* a-In–Ga–Zn–O with cation ratio In:Ga:Zn = 1:1:4, O atom (bonded to 1 In and 3 Zn; 3.42 Å from the defect) at interstitial H (charge -1; as a hydroxyl; nearest metals Zn at 2.5 Å, Zn at 2.5 Å, In at 2.7 Å, Zn at 2.7 Å and Zn at 2.8 Å): HSE06 on r²SCAN geometries (remark: such values missed their lab check; a learned potential made the glass; metals trap two of the electrons, and in HSE06 such forms are almost never as stable as charge +1; includes a lasting rearrangement of the glass) nuclear quadrupole coupling constant C_Q of ¹⁷O -1.71 MHz